Crystal	Case	Theory	Remark	Result
reaction HCOOH* → CHOH* + O* on Ru(10-15) precovered with 2.2 TMM per nm²	1.35 nm² cell, tmm: trimethylenemethane	rev-vdW-DF2	this method missed its lab check on clean surfaces' barriers; the layer has a lower arrangement that the search missed; counts from the reactant's rearranged layer; the search may have missed a lower arrangement of the layer; any barrier to entering the layer is left out	energy of the transition state relative to the gas-phase reactant -0.49 eV
bare Ni(111)	ordered monolayer of the phosphonic acid C6H7O3P (R-PO(OH)2 → RPO3* + H2, R = phenyl), 4.81 molecules per nm², 2 per cell	rev-vdW-DF2	not checked against measurements; uncertain by about 0.2 μB	change in the ferromagnetic slab's spin moment on coating 0.8 μB per molecule
Si0.5Ge0.5(100)-(2×1), with one H on each dimer atom	etch step (*GeH)(*Si)2Si(OH) + H2O(g) + H2O(g) → (*GeH)(*Si)Si(OH)2 + *SiH + H2O(g) (H2O breaking the Si-Si back bond, with a second H2O as the proton's relay), at the Si that starts bonded to O at 1.66, Si at 2.35, Si at 2.36 and Ge at 2.47 Å, whose 2.36 Å bond breaks, 1.22 nm² cell	RPBE//r2SCAN+rVV10	not checked against measurements; one random arrangement of the alloy	co-adsorption energy of both molecules before reaction (negative if bound) -0.28 eV; reaction energy (from the separated reactants to the separated products) 0.06 eV; reaction energy (from the separated reactants to the adsorbed products, before desorption) 0.12 eV; desorption energy of the gaseous product -0.06 eV
the gas-phase oxidative addition Mo(CH2CHCHCH2)2 + NH3 → MoH(CH2CHCHCH2)2(NH2)	-	PBE0-D3(BJ)//ωB97X-D3(BJ)	the same calculation in ωB97M-V missed its lab check on activation energies	activation enthalpy at 298 K (from separated reactants, singlet path) 13.0 kJ/mol